Calculated properties

We ran WC on InBPSb (11-20) [P3m1] (5.8-Å-thick slab) and found that its EA is 4.56 eV. When the (11-20) surface of ZnSiCS [R3m] (6.6 Å film) is calculated with PBEsol+D3(BJ), the EA is 3.80 eV. We ran DFT-PBE on 2H-AuAlO<sub>2</sub> (10-10) [P6<sub>3</sub>/mmc] (7.6-Å-thick slab) and found that its EA is 4.58 eV. We ran DFT-PBEsol on beta-AlGaO<sub>3</sub> (100) (20.9-Å-thick slab) and found that its EA is 4.32 eV. When a slab model of the (11-20) surface of ordered In<sub>0.5</sub>Al<sub>0.5</sub>N (thickness t ≈ 8 Å (ordered-cell indices), Ga substitution at the outermost In sites) is calculated with DFT-PBE, the EA is 4.10 eV. When La<sub>2</sub>YScO<sub>6</sub> (010) [Cm] (7.5-Å-thick slab) is calculated with DFT (LDA), the EA is 1.52 eV. We ran revPBE on the (100) surface of Si3GeSn2 [Imm2] (6.2 Å film, hydrogen-capped) and found that its EA is 3.48 eV. When polar orthorhombic HfO<sub>2</sub> (100) [Pca2<sub>1</sub>] (7.8-Å-thick slab) is calculated with DFT-r2SCAN (remark: doubtful: a label or description may not fit the structure that was computed), the EA is 2.96 eV. Experiment gives HfO2 (phase not stated) an electron affinity of 2.5 eV. We ran DFT-PBEsol on a slab model of the (110) surface of PbSnTe<sub>2</sub> (approx. thickness: 10 Å, orientation: {100} (parent cubic basis)) and found that its EA is 3.85 eV. When an isolated sheet of 2H-WTe<sub>2</sub> (1-layer slab) is calculated with rVV10, the EA is 3.81 eV. When the (001) face of cassiterite (SnO<sub>2</sub>) (8.0-Å-thick slab) is calculated with PBEsol+D3(BJ), the EA is 5.86 eV. In the lab, SnO2 (P42/mnm) shows an electron affinity of 4.8 eV. We ran SCAN on zinc-blende AlP (110) (7.7-Å-thick slab) and found that its EA is 4.35 eV.